Formula, Space group, System, Method, Remark, Result
cubic Mn16Al15As, #225, -, DFT (r2SCAN), -, average DOS within approximately ±0.4 eV of the Fermi level 0.543 states/eV per atom; degree of spin polarisation around EF -42.74 %; largest atomic spin magnetic moment 3.369 μB
orthorhombic Rb2LiAsO4, #36, "N substituting for O (N_O) (site 3 of 3), 1/24 substitution", optB88-vdW, doubtful, theoretical largest eigenvalue gap in the neighborhood of the Fermi level 2.391 eV
tetragonal Ti4NbGa3 (101), #140, 11.2 Å thick film, hybrid DFT (HSE06), -, average DOS within approximately ±0.2 eV of the Fermi level 0.446 states/eV per atom; degree of spin polarisation around EF 0.25 %; largest atomic spin magnetic moment 1.369 μB
tetragonal Y2Pt2Bi (100), #127, 7.9 Å thick film, hybrid DFT (HSE06), doubtful: it includes the strain energy of another functional's geometry, γ_surf 1.22 J m-2
rhombohedral cerium gallate, #167, -, MVS, -, largest atomic spin magnetic moment 1.099 μB
tetragonal Ti3Pt2Ga, #123, "neutral Ga antisite on the Pt site (Ga_Pt), 24-atom cell, μi = μi(pure element)", DFT-PBEsol, -, formation energy E_f 0.78 eV
tetragonal Y5NiAu4 (110), #123, 9.9 Å thick film, hybrid DFT (HSE06), -, theoretical bandgap 0.00 eV
SrFe2P4, I4/mmm, "Se substituting for P, 1 in 16", DFT (r2SCAN), -, average DOS within approximately ±0.4 eV of the Fermi level 0.524 states/eV per atom
YSc3Al2N6, C2/m, "neutral Y-on-Sc antisite (site 2 of 2), 36-atom cell, from the pure elements", optB86b-vdW, doubtful: it includes the strain energy of another functional's geometry, formation energy E_f 0.80 eV
orthorhombic TaW3S8, #44, "P substituting for S (P_S) (site 4 of 4), 1/16 substitution", r2SCAN+D3(BJ), -, substitution energy 2.11 eV
tetragonal CaIn2Bi, #123, -, vdW-DF3-opt2, -, average DOS within approximately ±0.4 eV of the Fermi level 0.462 states/eV per atom
tetragonal BaLa2S4, #122, "K substituting for Ba (K_Ba), 1/4 substitution", DFT-PBEsol, "doubtful: the moment doesn't fit the electron count, so bands are partly filled on this k-mesh", cell spin magnetic moment 0.521 μB; largest atomic spin magnetic moment 0.038 μB